DFT results

| Compound | Symmetry | Method | Shear modulus [GPa] | Young's modulus [GPa] |
|---|---|---|---|---|
| calcium manganite (CaMnO3) | Pnma | r²SCAN+U+rVV10 | 116 | 292 |
| Tl5Hg2Te5 | C2/m | r²SCAN+rVV10 | 10 | 26 |